First-principles data

otherwise H-passivated Si(001)-2×1 surface, reaction SiH3CH3(g) → SiH3* + CH3* (dissociative adsorption) at the two atoms of one dimer (bare Si and bare Si), 2.36 nm² cell | RPBE//r²SCAN+rVV10 (remark: not checked against measurements) | adsorption energy of the reactant before it reacts (negative values mean binding): 0.18 eV | reaction energy relative to the separated reactants: -1.69 eV
H-covered InN(0001)-2×2 with N adatoms, reaction In(CH3)3(g) + H* → In(CH3)2* + CH4(g) (exchange with a surface group; the molecule's C atom bonds to the surface group's H atom, and the rest of the molecule stays on the surface) at a surface N adatom, 1.30 nm² cell | rev-vdW-DF2//r²SCAN+rVV10 (remark: not checked against measurements) | adsorption energy of the reactant before it reacts (negative values mean binding): -0.47 eV | reaction energy ΔE, separated reactants → separated products: -0.78 eV | E_rxn with the gaseous product still adsorbed, relative to the separated reactants: -0.98 eV | desorption energy of the gaseous product: 0.20 eV
amorphous SiO2 with 4.1 OH/nm², reaction O-H* + SiMe3Cl → O-SiMe2Cl* + CH4 (first ligand exchange), 1.45 nm² cell | ωB97M-V//r²SCAN+rVV10 with a CCSD(T) cluster correction (remark: not checked against measurements; one patch of a glass that a learned potential made) | adsorption energy of the reactant before it reacts (negative values mean binding): -0.86 eV | reaction energy ΔE, separated reactants → separated products: -1.77 eV | E_rxn with the gaseous product still adsorbed, relative to the separated reactants: -1.96 eV | desorption energy of the gaseous product: 0.19 eV
hydroxylated m-HfO2(-111) with 2.3 terminal and 2.3 bridging OH groups per nm², reaction O-Hf(NEtMe)3* + H2O → O-Hf(NEtMe)2(OH)* + HNEtMe (co-reactant's ligand exchange; following O-H* + Hf(NEtMe)4 → O-Hf(NEtMe)3* + HNEtMe; the grafted Hf is bonded to two O of the surface), 1.31 nm² cell | RPBE//r²SCAN+rVV10 (remark: not checked against measurements) | adsorption energy of the reactant before it reacts (negative values mean binding): -0.51 eV | reaction energy ΔE, separated reactants → separated products: -1.07 eV | reaction energy from separated reactants to separated products, best site found: -1.79 eV | E_rxn with the gaseous product still adsorbed, relative to the separated reactants: -0.15 eV | desorption energy of the gaseous product: -0.92 eV
β-Si3N4(0001) with 6.0 × 10¹⁴ NH2/cm² and 6.0 × 10¹⁴ NH/cm², etch step (*N)2ZrF2 + H2O(g) → (*N)ZrF2(OH) + *NH (H2O breaking the Zr-N back bond; once the site has reacted with 1 HF; Zr in place of the reacting Si atom; the site also has a dative bond to *NH; the site also has a dative bond to *NH2), 1.50 nm² cell | r²SCAN+rVV10 (remark: not checked against measurements) | ΔE_ads prior to reaction (< 0 when bound): -0.68 eV | reaction energy from separated reactants to product: -0.70 eV
clean Si0.5Ge0.5(001)-(2×1), coherently strained to the Si lattice constant (−2.0%), reaction BH3(g) → BH2* + H* (dissociative adsorption) at the two atoms of one dimer (bare Si and bare Si), 2.36 nm² cell | r²SCAN+rVV10 (remark: not checked against measurements; one random arrangement of the alloy) | adsorption energy of the reactant before it reacts (negative values mean binding): -2.12 eV | reaction energy relative to the separated reactants: -2.07 eV
Ge(110) surface with H termination, reaction AsH3(g) + H* → AsH2* + H2(g) (exchange with a surface group; the two bonds swap partners) at a surface Ge atom, 1.36 nm² cell | ωB97M-V//r²SCAN+rVV10 (remark: not checked against measurements) | adsorption energy of the reactant before it reacts (negative values mean binding): -0.18 eV | reaction energy ΔE, separated reactants → separated products: -0.44 eV | E_rxn with the gaseous product still adsorbed, relative to the separated reactants: -0.49 eV | desorption energy of the gaseous product: 0.05 eV
4H-SiC(0001) with H on all other sites, reaction H(g) + F* → HF(g) (abstraction by a radical) at a surface Si atom, a neighbouring Si bears H, 0.98 nm² cell | RPBE//r²SCAN+rVV10 (remark: not checked against measurements) | adsorption energy of the reactant before it reacts (negative values mean binding): 0.06 eV | reaction energy ΔE, separated reactants → separated products: 0.27 eV | E_rxn with the gaseous product still adsorbed, relative to the separated reactants: 0.28 eV | desorption energy of the gaseous product: -0.01 eV
InF3 (01-12) surface, ligand transfer F* + Hacac → acac* + HF, which hands acac to a top In atom (originally bonded to 6 F), 1.17 nm² cell | ωB97M-V//r²SCAN+rVV10 (remark: not checked against measurements) | ΔE_ads before reaction (negative if bound): -1.19 eV | energy change from the separated reactants to the products as adsorbed, desorption not included: -0.76 eV | net reaction energy including product desorption, relative to the separated reactants, for the lowest-energy surface form found: -0.48 eV
H-covered Si0.75Ge0.25(001)-2×1, strained to the lattice of Si (−1.0%), reaction Ge2H6(g) + H* → GeH3* + GeH4(g) (exchange with a surface group; the molecule's Ge atom gives one of its own H atoms to the leaving group, and takes the surface's) at a surface Si atom, 2.36 nm² cell | ωB97M-V//r²SCAN+rVV10 (remark: not checked against measurements; one random arrangement of the alloy) | adsorption energy of the reactant before it reacts (negative values mean binding): -0.50 eV | reaction energy ΔE, separated reactants → separated products: -0.16 eV | E_rxn with the gaseous product still adsorbed, relative to the separated reactants: -0.37 eV | desorption energy of the gaseous product: 0.21 eV
fluorinated α-Al2O3(0001), with 5.1 terminal F and 5.1 bridging F per nm², etch step *AlF2 + HF(g) → *AlF2-F + H (on 1 O) (HF splitting its H-F bond), 1.37 nm² cell | rev-vdW-DF2//r²SCAN+rVV10 (remark: not checked against measurements) | ΔE_ads prior to reaction (< 0 when bound): -0.74 eV
fluorinated hexagonal wurtzite (P6_3mc) ZnO(10-10) with 11.9 F/nm², ligand transfer F* + Ga(CH3)3 → CH3* + GaF(CH3)2, which hands CH3 to a top Zn atom (originally bonded to 4 F and 1 O), 1.34 nm² cell | r²SCAN+rVV10 (remark: not checked against measurements; the surface is metastable, as it has a lower form) | ΔE_ads before reaction (negative if bound): -0.91 eV | overall reaction energy, separated reactants to separated products: 0.23 eV | energy change from the separated reactants to the products as adsorbed, desorption not included: -1.29 eV | product desorption energy: 1.52 eV | net reaction energy including product desorption, relative to the separated reactants, for the lowest-energy surface form found: 0.05 eV